Calculated properties

## polar orthorhombic (Pca21) HfO2 with Se on 1.56% of the anion sites, stress-free, Hf32O63Se cell, uniform polarization reversal with the polar and spacer layers swapping roles
r2SCAN+rVV10 results
volume per cation site at the transition state: 35.45 Å3
calculated VBM–CBM gap (at the transition state): 4.12 eV